Calculated properties

orthorhombic MgPb<sub>2</sub>S<sub>3</sub>(001) slab (Immm, No. 71), 12.2 Å thick | GGA-PBEsol | valence band maximum below the vacuum level: 4.6 eV
triclinic BiTeO<sub>4</sub> (P1, No. 1), I at the Te position (3-fold site), site fraction 1/8 | rev-vdW-DF2 (remark: doubtful) | net spin magnetic moment per cell: 0.329 μB | maximum atom-resolved spin moment: 0.063 μB
tetragonal VHg<sub>2</sub>Ga (P4/mmm, No. 123) | GGA-PBEsol | second-order elastic constant C<sub>33</sub>: 151.3 GPa | second-order elastic constant C<sub>44</sub>: 51.52 GPa | VRH Poisson's ratio: 0.338 | longitudinal acoustic velocity (polycrystalline average): 3.715 km s⁻¹ | isotropic aggregate V<sub>S</sub>: 1.839 km s⁻¹ | Debye temperature from elastic constants: 237.8 K
monoclinic Mg<sub>5</sub>VO<sub>6</sub> (C2/m, No. 12) | r²SCAN | magnetic moment: 0.2 μB/atom